[r²SCAN] ThTc2Al10(130) (space group Cmcm, #63): E_surf = 1.66 J/m²
[r²SCAN] Zr8C3N4(001) (space group C2/m, #12): E_surf = 1.66 J/m²
[r²SCAN] Mg3In2S6 (space group R3), (02-21) surface: E_surf = 0.60 J/m²
[HSE] CoGa2O4 (space group Fd-3m), temperature: 300 (remark: without scattering by spins): largest principal value of the lattice thermal conductivity tensor at 300 K (HSE06, phonon BTE) = 23.93 W m-1 K-1, average lattice thermal conductivity without isotope scattering at 300 K from the Boltzmann transport equation using HSE06 = 24.07 W m-1 K-1, lattice contribution to the a-axis thermal conductivity at 300 K (HSE06 + BTE) = 23.93 W m-1 K-1, HSE06 phonon thermal conductivity in the b direction at 300 K from Boltzmann transport theory = 23.93 W m-1 K-1, c-axis κl at T = 300 K obtained by solving the BTE at the HSE06 level = 23.93 W m-1 K-1; vs experiment: thermal conductivity = 13.4 W/(m K) (spinel, single crystal, 298 K)
[r²SCAN] Mn2FeTaO6 (space group R3, #146): phonon MFP at 50% of cumulative κL at 300 K from the Boltzmann transport equation with r2SCAN = 44.4 nm, four-phonon scattering fraction for heat-carrying modes at 300 K from the Boltzmann transport equation with r2SCAN = 6.3 %
[r2SCAN+rVV10] PbSn3 (space group P-4m2, #115): width of the energy window where the principal components of Re ε differ in sign = 0.00 eV, C* = 6, lightness in CIE L*a*b* colour space = 71, a* (+ red, − green) = 2, CIELAB b* = -6, lowest principal plasma energy = 1.57 eV
[r²SCAN] Sc2Fe3Al(11-22) (space group P63/mmc, #194): E_surf = 1.86 J/m²
[AMSET without the carriers' screening of phonons (r2SCAN's bands fitted to HSE06's, with spin-orbit coupling)] Cu2ZnGeTe2S2 (space group Pmn21, #31): ratio of POP to total scattering rate for electrons in the pristine crystal at T = 600 K = 75 %, thermoelectric power factor (PF) anisotropy ratio, best/worst axis, with electron doping optimised for the best axis (AMSET, T = 600 K) = 7.3, n-type PF_max at 600 K (AMSET, best axis) = 35.3 μW/(cm K²), AMSET n-type conductivity at 600 K for n = 10¹⁹ cm⁻³ = 33 S/cm, μe (n = 10¹⁹ cm⁻³, 600 K, AMSET) = 21 cm²/(V s)